Computed values

Crystal  Symmetry  System  Functional  Remark  Result
La2Ru2GeSi  P4mm, No. 99  -  DFT (PBEsol)  -  density of states within about 0.4 eV of the Fermi level 0.700 states/eV per atom; shear modulus (Hill average) 40.03 GPa; Young's modulus (Hill average) 102.8 GPa; elastic constant C11 181.0 GPa; elastic constant C12 77.08 GPa; elastic constant C13 40.81 GPa
CsH4AlO2F4  C2/c  -  HSE06+SOC  -  calculated widest gap near the Fermi level 8.568 eV; calculated gap between filled and empty levels 8.568 eV
HgZn4Se2Te3 (11-20) surface  R3m, No. 160  4.2 Å thick film  HISS  -  ionization potential 6.3 eV
Sc2Zr2N3 (001) surface  C2/m, No. 12  16.3 Å thick film  SOGGA  -  work function 3.4 eV
alpha-magnesium sesquicarbide  -  -  DD-r2SCANH  -  calculated widest gap near the Fermi level 3.035 eV; calculated gap between filled and empty levels 3.035 eV
Sr3Si5  P31m, No. 157  neutral interstitial H atom (H_i), 24-atom host supercell  DFT-LDA  -  density of states within about 0.4 eV of the Fermi level 0.328 states/eV per atom
Mn8N  Fm-3m, No. 225  C-for-N substitution (C_N), substitution level 1/4  HSE06 hybrid DFT  -  net spin moment of the cell 121.5 μB; largest spin moment on one atom 4.071 μB
Mo4Cr5  I4/mmm, No. 139  neutral missing Mo atom (v_Mo), 27-atom host supercell  HSE06 hybrid DFT  -  density of states within about 0.4 eV of the Fermi level 0.539 states/eV per atom
MnNiSn  F-43m, No. 216  Al-for-Ni substitution (Al_Ni), substitution level 1/8  DFT (PBEsol)  -  lattice constant a 5.847 Å; mean distance from the doped site to its 8 nearest neighbours 2.666 Å; change in volume per atom 3.338 %
AgCd2TlS4  I-42m, No. 121  O-for-S substitution (O_S), substitution level 1/16  HSE06 hybrid DFT  doubtful  calculated widest gap near the Fermi level 1.044 eV
CoPd2Ni5  Immm, No. 71  -  DFT (PBEsol)  -  density of states within about 0.2 eV of the Fermi level 1.188 states/eV per atom; spin polarisation near the Fermi level -67.81 %; shear modulus (Hill average) 64.52 GPa; Young's modulus (Hill average) 175.9 GPa; largest spin moment on one atom 1.780 μB; Poisson's ratio (Hill average) 0.363
Pd3Ni3In14  R3m, No. 160  Pt-for-Ni substitution (Pt_Ni), substitution level 1/6  r2SCAN+rVV10  -  density of states within about 0.4 eV of the Fermi level 0.244 states/eV per atom
copper germanium sulfide  Cmc21, No. 36  Sn-for-Ge substitution (Sn_Ge), substitution level 1/6  DFT (PBEsol)  -  substitution energy 0.1 eV
Sc2AlSi2  C2/m, No. 12  Ge-for-Si substitution (Ge_Si), substitution level 1/12  DFT (PBEsol)  -  substitution energy 0.1 eV
Au3Ag2 (110) surface  I4/mmm, No. 139  8.1 Å thick film  r2SCAN meta-GGA  doubtful  density of states within about 0.2 eV of the Fermi level 0.253 states/eV per atom
TiSn3S6Se2  R-3m, No. 166  -  PBE0  -  calculated widest gap near the Fermi level 1.707 eV; calculated gap between filled and empty levels 1.707 eV
cubic perovskite SrFeO3  Pm-3m  Rh substituting for Sr, 1 in 7  r2SCAN meta-GGA  -  density of states within about 0.4 eV of the Fermi level 0.194 states/eV per atom; spin polarisation near the Fermi level 10.24 %; net spin moment of the cell 28.69 μB; largest spin moment on one atom 3.474 μB
TaNb2Ge6 (001) surface  C222, No. 21  13.5 Å thick film  HSE06 hybrid DFT  -  density of states within about 0.2 eV of the Fermi level 0.532 states/eV per atom
CuAgIn2Sb2S8  Imm2  -  r2SCAN+D3(BJ)  -  volume 22 Å³ per atom
hexagonal GeSb4Te7  P-3m1  Cu substituting for Sb (site 1 of 2), 25% Cu  HSE06 hybrid DFT  -  calculated gap between filled and empty levels 0.000 eV
SnGe7  Pm, No. 6  -  LDA+SOC  -  density of states within about 0.4 eV of the Fermi level 0.078 states/eV per atom
Sc3MnN  R-3c, No. 167  -  DFT (PBEsol)  -  net moment 0.6 μB per atom
WTi3Mo2C6  C2/m, No. 12  -  r2SCAN+SOC  -  density of states within about 0.4 eV of the Fermi level 0.315 states/eV per atom
BaCaMgAu2  I-4m2, No. 119  neutral missing Ca atom (v_Ca), 25-atom host supercell  r2SCAN meta-GGA  -  density of states within about 0.4 eV of the Fermi level 0.572 states/eV per atom